Computed values

Fe2Co19Pd9 (P-62m) (middle pair) was studied in PBEsol, where its density of states within about 0.4 eV of the Fermi level equals 0.981 states/eV per atom, its spin polarisation near the Fermi level equals -59.44 %, its net spin moment of the cell equals 40.65 μB, its largest spin moment on one atom equals 2.930 μB and its interaction energy of the pair (negative for attraction) equals 0.013 eV.

Within PBEsol, a neutral Zn vacancy in Ti2RuZn (P4/mmm) (32-atom cell) is found to have a density of states within about 0.4 eV of the Fermi level of 0.662 states/eV per atom.

Within HSE12, an O$_{\mathrm{C}}$ center (site 2 of 8) in Hf$_{3}$Ta$_{4}$NbC$_{8}$ (Cm) (1/24 substitution) is found to have a density of states within about 0.4 eV of the Fermi level of 0.208 states/eV per atom.

BeNi$_{2}$Si (P4/mmm) was studied in r²SCAN+rVV10, where its density of states within about 0.4 eV of the Fermi level equals 0.431 states/eV per atom.

Within M06-SX, CaZn$_{2}$Al$_{2}$ (P4/nmm) is found to have a density of states within about 0.4 eV of the Fermi level of 0.279 states/eV per atom.

Within PBEsol, a Mg$_{\mathrm{Zn}}$ center in Sr$_{3}$ZnN (R$\bar{3}$m) (1/7 substitution) is found to have a density of states within about 0.4 eV of the Fermi level of 0.762 states/eV per atom.

Within PBEsol, a neutral P$_{\mathrm{Pt}}$ center (next to 3 Sb) in ordered LaPtSb$_{0.5}$P$_{0.5}$ (P3m1) (supercell of 24 atoms) is found to have a density of states within about 0.4 eV of the Fermi level of 0.470 states/eV per atom.

Within r2SCAN, a Ge$_{\mathrm{Mg}}$ center in spinel Mg$_{2}$VO$_{4}$ (1/8 substitution) is found to have a density of states within about 0.4 eV of the Fermi level of 0.214 states/eV per atom, a spin polarisation near the Fermi level of 99.98 %, a net spin moment of the cell of 6 μB and a largest spin moment on one atom of 1.531 μB.